Crystal, Symmetry, System, Theory, Remark, Result
a free-standing (001) film of 6 cation layers cut from antipolar orthorhombic (Pbca) Hf0.5Zr0.5O2, -, "indexed on a 10.0 × 5.2 × 5.1 Å cell, Hf and Zr in alternate planes, with 2 × (O replaced by NH) on each face per 53 Å² cell", r2SCAN+rVV10, not checked against measurements; sensitive to the arrangement of H, absolute electrostatic potential energy difference between the vacuum regions on either side of the slab 0.00 eV
nickel silicide NiSi, "Pnma, orthorhombic", "P interstitial (P_i), lowest-energy site, P referenced to PH3 with H2 as by-product", r2SCAN+rVV10 on rescaled r2SCAN geometries, "not checked against measurements; the lowest interstitial has a host atom off its site, which may take a high barrier to reach; in the undisturbed crystal it would dissolve less, bind to vacancies much more strongly and perhaps move faster", energy of solution ΔE_sol (ZPE not included) 2.62 eV; ΔE_sol (with r2SCAN ZPE correction) 2.44 eV
reaction Rh(hfac)(CO)2* → Rh(CO)2* + hfac* on Rh(211) precovered with 1.1 hfac per nm², -, "1.78 nm² cell, hfac: hexafluoroacetylacetonate", optB88-vdW//rev-vdW-DF2, the same calculation in rev-vdW-DF2 missed its lab check on clean surfaces' barriers; DFT didn't follow the whole path, transition-state energy relative to the adsorbed reactant 1.42 eV; saddle-point energy with respect to the gaseous reactant -1.94 eV
InAlP2 (P-4m2) with Ge on 6.25% of the Al sites (6.8×10²⁰ cm⁻³), -, "ordered alloy, periodic array of neutral dopants, at the undoped r2SCAN lattice, no spin-orbit coupling", LAK on r2SCAN geometries, not checked against measurements, "CB group velocity divided by that of the pristine host, corrected for supercell folding and taken at the level one electron per impurity atom would reach 1; spectral weight of the unfolded conduction band at the level corresponding to one electron per dopant 94 %; Ge character of the conduction band at the Fermi level corresponding to one electron per dopant 6.4 %; pre-doping CB weight on the replaced atom at EF for 1 e⁻ per dopant 1.3 %"
Sc in place of one Si atom in the top plane of the Co/Si-terminated CoSi(100) surface, -, -, rev-vdW-DF2, this method missed its lab check on pure metals, energy of the impurity at this site relative to the same kind of site 4.4 Å deep (negative means more stable here) -1.07 eV
cubic (zinc blende) Al0.67Sc0.33N with 8.33% cation substitution by Ti and 8.33% anion substitution by C, -, "relaxed lattice parameters and positions (zero stress), one Al28Sc16Ti4C4N44 SQS, no configurational averaging", r2SCAN+rVV10, -, ECN of N 3.8; average first-shell bond length of N 1.960 Å; ECN of C 3.9; average first-shell bond length of C 2.002 Å
hydroxylated (-111) face of monoclinic-phase HfO2 bearing 2.3 terminal and 2.3 bridging OH groups per square nanometer, -, "C atom (bonded to 3 H and Si; one of 3 alike) of intact adsorbed SiMe3(OMe), areal coverage of 0.76 per square nanometer", HSE06 ΔSCF on r2SCAN+rVV10 geometries, "not checked against measurements; at best metastable, as a reacted form is lower", C 1s binding energy shift with respect to C bonded to 3 H and Si in gaseous methoxytrimethylsilane 0.07 eV
"O-covered Ir(111) (0.25 ML, fcc sites, 2×2)", -, "surface Ir atom (bonded to H and 9 Ir, and to Si of the adsorbate; 1.1 Å below the adsorbate-free surface's top heavy atom) beside reacted SiH3(NMe2) (split into C2H7NSi (on Ir and O), H (on Ir) and OH (with O from the slab, with no bond to the surface)), areal coverage of 0.98 per square nanometer", r2SCAN on r2SCAN+rVV10 geometries, other products may be lower, "Ir Bader charge (ground state) -0.60 e; net Bader charge of the core-ionized iridium atom, core-hole charge included -0.70 e"
alpha-Al2O3, R-3c, "Hg on Al's site, net spin 1 μB at charge +2 and 2 μB at charge +1", DFT-r2SCAN, "one charge would lose its carrier to a band; such barriers missed their lab check, and real ones can be far lower", "classical thermal barrier for hole capture from the 1D configuration-coordinate model, starting charge state +1 0.23 eV"
"breaking of the Si-O bond in a cluster model of SiO2, Si(OSiH3)(OH)2-OH, by H3PO4 with H3O⁺ participation in the aqueous phase", -, "extra explicit H2O: 3, etchant: 1 mol/L, preassociated, mechanism: associative", LC-ωPBE-D3(BJ)/SMD//B3LYP-D4, this method missed its lab check; the change with temperature is unreliable, "log₁₀(k_TST/s⁻¹) per bond (80 °C, [preassociated etchant] = 1 M) 1.5; log₁₀(k_TST/s⁻¹) per bond (160 °C, [preassociated etchant] = 1 M) 1.7"
an O vacancy with added NH near the interface of amorphous HfO2 on amorphous SiO2, -, 1.2 Å into the amorphous HfO2 from interface 1, DFT-r2SCAN, one site in one model; a nearby site is lower; a lower state of another sort isn't counted; a lower structure may be missing; the passivant doesn't stay bonded at the defect; includes a wider rearrangement of the stack; not checked against measurements, "binding energy (positive if bound) relative to a free NH radical, charge +2 before and after 2.96 eV"
amorphous In-Ga-O with In:Ga = 1:5, -, "O atom (neighbours Ga at 1.86 Å (which has 4 O), Ga at 1.90 Å (4 O), In at 2.09 Å (5 O); 2.36 Å from the defect) at an O vacancy holding one H (charge +1; as H on metal; the missing O was bonded to 1 In and 2 Ga; nearest metals Ga at 1.7 Å, In at 2.1 Å, Ga at 2.3 Å, Ga at 3.2 Å and Ga at 3.4 Å)", HSE06 ΔSCF on r2SCAN geometries, "not checked against measurements; a learned potential made the glass; without the cell's charged background, about 0.2 eV higher per unit of positive charge", core-electron binding energy shift ΔCEBE of O 1s from the O mean in the defect-free film 0.62 eV
beta-Ga2O3, -, "Ti-Zn pair (Ti_Ga–Zn_Ga), most stable geometry for each charge state", DFT-r2SCAN, the supercell may bias an open shell's anisotropy; not checked against measurements, "lowest of the three principal elastic dipole components, charge +1, Fermi level pinned to the VBM (positive = lattice dilation) 2.8 eV; second-largest principal value of the elastic dipole tensor Pij at q = +1 with the Fermi level at the valence band edge (positive sign for expansion) 5.2 eV; elastic dipole tensor, max. principal value (q = +1, EF at VBM, > 0 for expansion) 6.2 eV"
OH-terminated α-cristobalite SiO2(101) bearing 4.9 single Si–OH groups per square nanometer, -, "Cl atom (bonded to Nb; Cl-Nb 2.36 Å; one of 4 alike) of intact adsorbed NbCl5, areal coverage of 0.61 per square nanometer", r2SCAN ΔSCF on r2SCAN+rVV10 geometries, not checked against measurements, "Cl 2p3/2 core-level shift vs. the mean of the 5 Cl atoms bonded to Nb in gas-phase NbCl5 -1.16 eV; initial-state Cl 2p3/2 core-level shift vs. Cl bonded to Nb in gas-phase NbCl5, averaged over 5 such atoms -0.53 eV; screening contribution to the Cl 2p3/2 CLS with respect to Cl bonded to Nb in NbCl5(g), averaged over 5 such reference atoms -0.63 eV"
*Si3H8 decomposition to *SiH3SiH2 + *SiH3 over the Si-terminated (111) facet of NiSi2 already covered by 15.6 Ni adatoms per nm², -, surface cell area 1.15 nm², harmonic transition-state theory on rev-vdW-DF2, "this method missed its lab check on clean surfaces' barriers; the barrier may be far too high, as the path may not begin at the reactant's lowest pose; the saddle is mainly another motion than the bond's breaking", "log10 kb (s⁻¹ per site, unit coverages) at 300 °C -1.3; log10 of the reaction probability per gas-surface collision at 300 °C 0.0"
N on Si's site near the interface of pseudomorphic Si0.75Ge0.25 on Si(001), -, "2.4 Å into the Si from interface 1, at a site bonded to 4 Si", DFT-HSE06, one site in one model; this method missed its lab check, energy of the +1/0 transition level relative to the valence-band edge of Si0.75Ge0.25 0.13 eV; depth of the (+1/0) level below the Si0.75Ge0.25 conduction band minimum 0.78 eV; energy of the +1/0 charge transition level above the valence-band maximum of silicon 0.39 eV; depth of the (+1/0) transition level below the Si conduction band edge 0.73 eV; energy of the 0/-1 transition level relative to the valence-band edge of Si0.75Ge0.25 0.62 eV; depth of the (0/-1) level below the Si0.75Ge0.25 conduction band minimum 0.29 eV
near-interfacial O vacancy in the am-Al2O3/ZnO(11-20) heterostructure, -, "0.8 Å from interface 2 in a-Al2O3, coordinated by 2 Al and 1 Zn", DFT-HSE06, one site in one model; one charge is only metastable; includes a wider rearrangement of the stack; not converged with the cell's size; a lower structure may be missing; this method missed its lab check; includes rebonding, defect level above the ZnO VBM for a change of charge from +1 to +2 with atoms frozen in the initial-state geometry 0.59 eV; relaxation energy after the vertical transition from charge +1 to +2 3.11 eV; configuration-coordinate difference ΔQ between the +2 and +1 charge states 15.0 amu^½ Å
uncoated TiN(100) substrate, -, "ordered monolayer of the phosphonic acid C11H26NO3P (R-PO(OH)2 → RPO3H* + ½ H2, R = 11-aminoundecyl)", optB88-vdW on rev-vdW-DF2 geometries, "not checked against measurements; a small difference, which magnifies errors", reaction energy per additional molecule as coverage goes from 3.20 to 3.74 nm⁻² (negative if favourable) -5.2 eV; reaction energy per additional molecule as coverage goes from 3.74 to 4.48 nm⁻² (negative if favourable) -5.0 eV
monoclinic ZrO2, "P2_1/c, monoclinic", "C interstitial (C_i), net magnetization 1 μB (q = -1), 0 μB (q = -2), metastable geometry for q = -1", DD-r2SCAN, "one charge is never the lowest (negative U); such barriers missed their lab check, and real ones can be far lower", "classical barrier for electron capture at charge state -1 (configuration-coordinate diagram) 0.38 eV; Marcus-theory energy barrier to electron capture, initial charge -1 0.34 eV"
H3PO4-mediated Si–N bond scission in the SiCN model cluster SiF3-NHSi(CH3)3 in water, -, "3 additional explicit H₂O, etchant at 1 mol L⁻¹, associative reaction path", PBE0-D3(BJ)/SMD//B3LYP-D4, "this method missed its lab check; in ωB97M-V/SMD it lies below a neighboring minimum, so is no barrier from that side", "first transition-state free energy referenced to the reactants at infinite separation (silicon–oxygen bond formation, 25 °C) 31.8 kJ/mol; Gibbs free energy of the fourth transition state (H transfer) relative to the separated reactants at 25 °C -32.2 kJ/mol"
elementary step SiF3CH3(ad) → CH3(ad) + SiF3(ad) on HfSi(210) terminated by Si atoms (axis order b < c < a), -, -, RPBE//rev-vdW-DF2, -, transition-state energy relative to the adsorbed reactant 1.44 eV; saddle-point energy with respect to the gaseous reactant 1.44 eV
uncovered (110) surface of SnO2 in the rutile structure, -, "reaction Sn* + GeCl4(g) → [1 Ge in Sn's place]* + SnCl4(g) at a top Sn atom (originally bonded to 5 O), 1.29 nm² surface cell", r2SCAN+rVV10, not checked against measurements; sensitive to the slab's thickness, calculated reaction energy of the conversion reaction 0.32 eV
Mo-substitutional Ga in freestanding ML 2H-MoSe2, -, -, dielectric-dependent range-separated hybrid r2SCAN, -, q at EF = E_VBM + Eg/2 0.00 e; highest accessible stable charge state q 1 e; lowest accessible stable charge state q -2 e
Pca2_1 Hf0.5Zr0.5O2(111) ferroelectric capacitor with Pt(111) electrodes under short-circuit boundary conditions, -, "6 cation planes thick, ordered alloy, fcc Pt strained to fit the film, abrupt single-domain model, polarization counted from cubic fluorite, with Si in place of all the outermost cations at its top interface, at the bottom electrode", LDA on r2SCAN+rVV10 geometries, "the same calculation in r2SCAN+rVV10 missed its lab check; an electrode reconstructed; rough, as the potential in the film isn't linear; includes any change in the interface's bonding", ΔφBn on switching P from pointing toward the electrode to pointing away from it -0.21 eV
AlN(10-10) with all Al on-top sites singly occupied by NH2 and all N on-top sites by H, -, "band of the wag of NH2 bonded to Al (the lower in wavenumber of 2 such; one mode per cell) at the reacting site after the step N-H* + HfCl4 → N-HfCl3* + HCl, cell area 0.9 nm²", HSE06-D3(BJ), "the product may have lower forms; less sure, as it couples to atoms that were held", harmonic vibrational wavenumber ν̃ 622 1/cm
wurtzite GaN, "P6_3mc, hexagonal", "Fe-Be pair (Fe_Ga–Be_i), charge state +2, total spin 5/2, point group approx. Cs", PBEsol on HSE06 geometries, -, spin population summed over all Be atoms 0.02 electrons; spin population summed over all Fe atoms 3.83 electrons; spin population summed over all Ga atoms 0.17 electrons; spin population summed over all N atoms 0.98 electrons
"silicon (100) surface (2×1) whose dimers each carry one hydrogen atom and one OH group, with all the groups on the same side of the row", -, "C atom (in CH2O; bonded to 2 H and O, and to Si of the surface) of reacted HCHO (inserted into a surface Si-Si bond), areal coverage of 0.85 per square nanometer", r2SCAN ΔSCF on r2SCAN+rVV10 geometries, "the surface is metastable, as it has a lower form; other products may be lower", "C 1s core ionization energy (relative to the vacuum level of the surface with no adsorbate, calibrated using one experimental peak) 290.18 eV"
first transition state in the aqueous cleavage of the Si-O bond of SiF3-OGa(OH)2(H2O) (a cluster model of a silicate of Ga) by F⁻, -, "3 further explicit waters, etchant at 1 mol/L, associative path; at this point: Si-F forms", ωB97M-V/SMD//B3LYP-D4, -, Wiberg bond order between the central Si and the leaving O 0.88; net atomic charge of the silicon centre from intrinsic atomic orbitals 2.07 e; IAO partial charge of the leaving oxygen atom -1.02 e; Si-F Wiberg bond order (forming bond) 0.14
hydrolytic breaking of the Si-Si bond by aqueous acid (H3O⁺) in silicon modeled as the cluster SiH2(OH)-SiH3, -, "3 extra explicit H2O, [etchant] = 1 M, direct route, no adduct", PBE0-D3(BJ)/SMD//B3LYP-D4, "this method missed its lab check; the change with temperature is unreliable; probably too high, as the hydronium must stay beside the bond", log10 of the pseudo-first-order Eyring rate constant per bond in s⁻¹ at 80 °C and 1 mol/L etchant -11.0; log10 of the pseudo-first-order Eyring rate constant per bond in s⁻¹ at 160 °C and 1 mol/L etchant -8.4
reaction Al(dmap)I2* → AlI2* + dmap* on Al/Cu-terminated θ-CuAl2(101), -, dmap: 1-dimethylamino-2-propoxide, RPBE//rev-vdW-DF2, this method puts whole depositions too far uphill, reaction energy with each species adsorbed separately -0.01 eV
4H-SiC, -, "complex of a vanadium-for-Si substitution and a C self-interstitial, 4H polytype, charge +1, spin 1, on the quasi-cubic site of Si, about C3v symmetry, nucleus: C with 3 Si at 1.85 to 1.86 Å and 1 V at 1.97 Å, 1.97 Å from the atom with the most spin, mean of 3 alike", r2SCAN on HSE06 geometries, the ground state is unsure; in a test radical the isotropic part was over 25% off the all-electron value, carbon-13 contact hyperfine coupling 3.13 MHz; dipolar ¹³C hyperfine coupling constant T (A∥ = a_iso + 2T) 4.02 MHz
gas-phase protolysis Nb((CH3)3CN)(N(CH3)2)3 + H2O2 → Nb((CH3)3CN)(N(CH3)2)2(OOH) + HN(CH3)2, -, -, transition-state theory with Eckart tunneling on PBE0-D3(BJ)//ωB97X-D3(BJ), "the same calculation in ωB97M-V missed its lab check on rates; part of the path wasn't followed, so the barrier may be higher; overstated, as the saddle lies below the reactants", log₁₀ of the second-order rate constant (cm³ molecule⁻¹ s⁻¹) in the infinite-pressure limit at 100 °C -10.8; log₁₀ of the second-order rate constant (cm³ molecule⁻¹ s⁻¹) in the infinite-pressure limit at 200 °C -11.7; log₁₀ of the second-order rate constant (cm³ molecule⁻¹ s⁻¹) in the infinite-pressure limit at 300 °C -12.2; log₁₀ of the second-order rate constant (cm³ molecule⁻¹ s⁻¹) in the infinite-pressure limit at 400 °C -12.6